Calculated properties

With LAK, we obtain for MgGaAlSeS2Te (P1) an energy of mixing ΔE_mix (reference states: MgGaAlSe3Te and MgGaAlS3Te, both in space group P1) of 2.574 meV/atom.